Simulation summary

O-site N next to an In vacancy defect in indium gallium zinc oxide (space group P2/m, monoclinic) (Ga and Zn ordered in rows, charge -1, spin 1/2, on the In site with 6 O at a mean 2.19 Å and the O site with 1 Ga and 3 In at a mean 2.15 Å, about C1 symmetry, nucleus: Zn with 4 O at 1.93 to 2.10 Å, 2.92 Å from the atom with the most spin) was studied in HSE06 hybrid DFT (remark: this charge is never the stable one; the isotropic part lacks core polarization), where its zinc-67 hyperfine interaction along the principal axis of weakest coupling equals -1.03 MHz, its ⁶⁷Zn HFC tensor eigenvalue of intermediate magnitude equals -1.82 MHz and its ⁶⁷Zn principal hyperfine coupling constant (largest in magnitude) equals -2.20 MHz.

Within HSE06 hybrid DFT, O-site S next to a Zn vacancy defect in zinc monoxide (charge +1, spin 1/2, about C1 symmetry, nucleus: Zn with 3 O at 1.92 to 1.93 Å and 1 S at 2.69 Å, 2.69 Å from the atom with the most spin) (remark: the isotropic part lacks core polarization) is found to have a zinc-67 hyperfine interaction along the principal axis of weakest coupling of 2.09 MHz, a ⁶⁷Zn HFC tensor eigenvalue of intermediate magnitude of 3.31 MHz and a ⁶⁷Zn principal hyperfine coupling constant (largest in magnitude) of 14.9 MHz.